DFT results

formula; system; method; remark; core-level Rh 3d5/2 binding energy (from the Fermi level, calibrated to one measured line) [eV]; core-level Rh 3d5/2 binding-energy shift (relative to the substrate's own line) [eV]
clean Rh(111); "surface Rh atom (bonded to 9 Rh, and to O of the adsorbate; 0.1 Å above the adsorbate-free surface's top heavy atom) beside intact adsorbed SOCl2, coverage 1.01 × 10¹⁴ cm⁻²"; PBEsol ΔSCF on r2SCAN+rVV10 geometries; at best metastable, as a reacted form is lower; 306.93; -0.29